Calculated properties

## 15R-zinc sulfide [R3m], antimony atom occupying a zinc lattice site (site 2 of 5), 5% Sb doping
DFT (r2SCAN) results
net spin magnetic moment per cell: 1 Bohr magnetons
largest single-site spin moment (m_max): 0.312 Bohr magnetons

## Ga₂NbTa₂ [P4/mbm], tungsten atom occupying a tantalum lattice site, 1-in-12 replacement
hybrid DFT (HSE06) results
density of states within about 0.4 eV of the Fermi energy: 0.268 states/eV per atom

## Co3Si2Ge [P-3m1]
DFT (PBEsol) results
volume per atom: 10.9 Å³/atom

## Sc3Pd12Sb [P4/mmm], neutral Sc vacancy (site 1 of 2), 32-atom cell
DFT (r2SCAN) results
density of states within about 0.4 eV of the Fermi energy: 0.615 states/eV per atom

## ZrHfS₂Te₂, two-dimensional structure
DFT (r2SCAN) results
valence band maximum below the vacuum level: 5.17 eV

## InBiAg₂S₄ [Pmn2₁], tin atom occupying an indium lattice site, 1-in-4 replacement
DFT (PBEsol) results
remark: doubtful: the moment doesn't fit the electron count, so bands are partly filled on this k-mesh
net spin magnetic moment per cell: 0.714 Bohr magnetons
largest single-site spin moment (m_max): 0.090 Bohr magnetons

## Ga₂ZnIr₄Fe [P4/mmm], neutral interstitial nitrogen, 32-atom cell, chemical potentials of the pure elements
DFT (PBEsol) results
formation energy E_f: 2.98 eV

## CuUSb₂ (101) [P4/nmm], d_slab = 7.8 Å
DFT (LDA) results
total magnetic moment per atom: 0.57 Bohr magnetons per atom

## Ag2CuSbTe4 [I-42m]
DFT (PBEsol) results
single-crystal elastic constant C33: 60.51 GPa
single-crystal elastic constant C44: 18.00 GPa
Voigt-Reuss-Hill Poisson ratio ν_VRH: 0.400
longitudinal wave velocity of the polycrystalline aggregate: 3.234 km/s
polycrystalline transverse sound velocity: 1.322 km/s
θD^el: 142.9 K

## Y₂GeMoO₈ [I-4], silicon atom occupying a germanium lattice site, 1-in-4 replacement
r2SCAN+D3(BJ) results
energy of substitution: -3.21 eV

## IrCeSb [Pnma]
hybrid DFT (HSE06) results
remark: doubtful: it includes the strain energy of another functional's geometry
formation enthalpy: -1.11 eV per atom

## ordered NbAs₀.₅P₀.₅ [Cm], neutral phosphorus vacancy (site 2 of 2), 24-atom host supercell
DFT (PBEsol) results
theoretical occupied-unoccupied gap: 0.000 eV

## silicon monotelluride [Cmc2₁], two-dimensional structure, thickness 1 layer
HISS+SOC results
theoretical Eg^dir: 1.425 eV

## VZn2Ga [P4/mmm], neutral Zn-on-Ga antisite, 32-atom cell, from the pure elements
hybrid DFT (HSE06) results
remark: doubtful: it includes the strain energy of another functional's geometry
formation energy E_f: 0.34 eV

## Y3Te2Se [I4/mmm], (001) surface, 9.1 Å film
DFT (PBEsol) results
surface energy: 0.28 J/m²

## LaRhSi2 [P21/m], (100) surface, 8.8 Å film
r2SCAN+SOC results
remark: doubtful: it includes the strain energy of another functional's geometry
surface energy: 1.30 J/m²